DFT results

Formula & Symmetry & Case & Theory & Remark & Result \\
\hline
cadmium telluride & F$\bar{4}$3m & in shear on (111) along [-1-12], other stresses relaxed & HSE06 on r²SCAN geometries & past the first instability in r2SCAN; on a coarse k-mesh that may miss the band edges & E$_g$ at σ$_{max}$(r2SCAN) 0.85 eV \\
SiO2 & P3121 & cleavage on the (10-10) plane, α-quartz structure, cut between atomic planes 0.61 Å apart, with Si outermost on one side and O on the other & r2SCAN & on a k-mesh that may miss the band edges & calculated band gap at a rigid opening of 0.15 Å 6.25 eV; calculated band gap at a rigid opening of 0.3 Å 5.58 eV; calculated band gap at a rigid opening of 0.45 Å 4.72 eV; calculated band gap at a rigid opening of 0.6 Å 3.72 eV; calculated band gap at a rigid opening of 0.72 Å 2.86 eV; calculated band gap at a rigid opening of 0.8 Å 2.31 eV \\
BeO & P63mc & wurtzite structure, in shear on (10-10) along [-12-10], other stresses relaxed & HSE06 on r²SCAN geometries & on a coarse k-mesh that may miss the band edges & E$_g$ at σ$_{max}$(r2SCAN) 8.51 eV \\
cadmium sulphide & F$\bar{4}$3m & in shear on (111) along [11-2], other stresses relaxed & r2SCAN & on a k-mesh that may miss the band edges & calculated band gap at 17.5% shear strain 1.30 eV; calculated band gap at 21% shear strain 1.28 eV; calculated band gap at 24.5% shear strain 1.26 eV; calculated band gap at 28% shear strain 1.24 eV; calculated band gap at 31.5% shear strain 1.22 eV; calculated band gap at 35% shear strain 1.20 eV \\
GaSb & F-43m & in biaxial tension in (111), equal strains in the plane, free along its normal & HSE06 on r²SCAN geometries & on a coarse k-mesh that may miss the band edges & E$_g$ at σ$_{max}$(r2SCAN) 0.00 eV \\
germanium telluride & R3m & mode I cleavage on (0001), polar rhombohedral structure, cut between atomic planes 2.24 Å apart, with Ge outermost on one side and Te on the other & r2SCAN & may depend on the slab's thickness; on a k-mesh that may miss the band edges & calculated band gap at large rigid separation 0.00 eV \\
strontium fluoride & Fm$\bar{3}$m & mode I cleavage on (111), fluorite-type structure, cut between atomic planes 1.67 Å apart, with F outermost on both sides & r2SCAN & on a k-mesh that may miss the band edges & calculated band gap at a rigid opening of 1.05 Å 7.08 eV; calculated band gap at a rigid opening of 1.4 Å 6.98 eV; calculated band gap at a rigid opening of 1.9 Å 6.90 eV; calculated band gap at a rigid opening of 2.6 Å 6.91 eV; calculated band gap at a rigid opening of 3.6 Å 7.02 eV \\
boron arsenide & F$\bar{4}$3m & under a constant hydrostatic pressure of 4 GPa, in tension along [100], other stresses relaxed, stress and strain counted from the hydrostatic state & HSE06 on r²SCAN geometries & on a coarse k-mesh that may miss the band edges & E$_g$ at σ$_{max}$(r2SCAN) 0.00 eV \\
indium arsenide & F$\bar{4}$3m & in compression along [100], other stresses relaxed & r2SCAN & on a k-mesh that may miss the band edges & calculated energy gap E$_g$ when compressively strained by 10% 0.14 eV; calculated energy gap E$_g$ when compressively strained by 12% 0.14 eV; calculated energy gap E$_g$ when compressively strained by 14% 0.13 eV; calculated energy gap E$_g$ when compressively strained by 16% 0.12 eV; calculated energy gap E$_g$ when compressively strained by 18% 0.11 eV; calculated energy gap E$_g$ when compressively strained by 20% 0.00 eV \\
barium fluoride & Fm$\bar{3}$m & mode I cleavage on (100), fluorite-type structure, a cut that shares one atomic plane's atoms between the two sides, with F outermost on both sides & r2SCAN & this cut was chosen for its relaxed work, and a flat one may break fewer bonds; on a k-mesh that may miss the band edges & calculated band gap at a rigid opening of 0.15 Å 7.17 eV; calculated band gap at a rigid opening of 0.3 Å 6.86 eV; calculated band gap at a rigid opening of 0.45 Å 6.55 eV; calculated band gap at a rigid opening of 0.6 Å 6.24 eV; calculated band gap at a rigid opening of 0.71 Å 6.04 eV; calculated band gap at a rigid opening of 0.8 Å 5.89 eV \\
tin disulfide & P$\bar{3}$m1 & mode I cleavage on (0001), 1T polytype, cut between atomic planes 3.03 Å apart, with S outermost on both sides & r²SCAN+rVV10 & on a k-mesh that may miss the band edges & calculated band gap at a rigid opening of 0.15 Å 1.78 eV; calculated band gap at a rigid opening of 0.3 Å 1.80 eV; calculated band gap at a rigid opening of 0.45 Å 1.82 eV; calculated band gap at a rigid opening of 0.6 Å 1.83 eV; calculated band gap at a rigid opening of 0.74 Å 1.84 eV; calculated band gap at a rigid opening of 0.8 Å 1.85 eV \\
silicon carbide & P6$_3$mc & 6H polytype, in tension along [2-1-10], other stresses relaxed & HSE06 on r²SCAN geometries & on a coarse k-mesh that may miss the band edges & E$_g$ at σ$_{max}$(r2SCAN) 0.00 eV \\
lithium fluoride & Fm$\bar{3}$m & in tension along [100], other stresses relaxed & r2SCAN & on a k-mesh that may miss the band edges & calculated E$_g$ at 0% strain in tension 10.31 eV; calculated E$_g$ at 1% strain in tension 10.25 eV; calculated E$_g$ at 2.5% strain in tension 10.15 eV; calculated E$_g$ at 5% strain in tension 9.98 eV; calculated E$_g$ at 7.5% strain in tension 9.82 eV \\
zirconium dioxide & Pca2$_1$ & polar orthorhombic structure, axes b < c < a, in tension along [001], other stresses relaxed & r2SCAN & on a k-mesh that may miss the band edges & calculated E$_g$ at 7.9% strain in tension 3.80 eV; calculated E$_g$ at 8.8% strain in tension 3.77 eV; calculated E$_g$ at 10% strain in tension 4.07 eV \\
germanium & Fd$\bar{3}$m & ordered alloy with In substituting for 1 of 16 Ge atoms, neutral Ge15In cell of symmetry F-43m, in tension along [111], other stresses relaxed & r2SCAN & on a k-mesh that may miss the band edges & calculated bandgap between the highest occupied and lowest unoccupied states when strained 12.5% in tension (zero if the guest species contributes free carriers) 0.00 eV; calculated bandgap between the highest occupied and lowest unoccupied states when strained 15% in tension (zero if the guest species contributes free carriers) 0.00 eV; calculated bandgap between the highest occupied and lowest unoccupied states when strained 17.5% in tension (zero if the guest species contributes free carriers) 0.00 eV; calculated bandgap between the highest occupied and lowest unoccupied states when strained 20% in tension (zero if the guest species contributes free carriers) 0.00 eV \\
titanium dioxide & P4$_2$/mnm & mode I cleavage on (111), rutile-type structure, a corrugated cut whose sides interlock by 0.24 Å, with O outermost on both sides & r2SCAN & this cut was chosen for its relaxed work, and a flat one may break fewer bonds; on a k-mesh that may miss the band edges & calculated band gap at a rigid opening of 0.15 Å 2.14 eV; calculated band gap at a rigid opening of 0.3 Å 1.97 eV; calculated band gap at a rigid opening of 0.45 Å 1.76 eV; calculated band gap at a rigid opening of 0.52 Å 1.68 eV; calculated band gap at a rigid opening of 0.6 Å 1.56 eV; calculated band gap at a rigid opening of 0.8 Å 1.32 eV \\
boron nitride & P6$_3$/mmc & layered hexagonal structure, in tension along [2-1-10], other stresses relaxed & HSE06 on r²SCAN+rVV10 geometries & past the first instability in r2SCAN+rVV10; on a coarse k-mesh that may miss the band edges & bandgap at the maximum stress of the r2SCAN+rVV10 stress–strain curve 2.29 eV \\
aluminum arsenide & F$\bar{4}$3m & in shear on (110) along [1-10], other stresses relaxed & HSE06 on r²SCAN geometries & on a coarse k-mesh that may miss the band edges & E$_g$ at σ$_{max}$(r2SCAN) 0.00 eV \\